Calculated properties

crystal & system & theory & remark & effective polar phonon frequency [cm-1] \\
\hline
tetragonal (P42/nmc) ZrO2 with La on 6.25% of the cation sites, Sc on 6.25% of the cation sites and compensating vacancies on 3.12% of the O sites & stress-free, one quasi-random Zr28La2Sc2O62 cell & r²SCAN+rVV10 & the tetragonal cell is distorted, and is tetragonal only on average; the cell is held, and may deform if free & 172 \\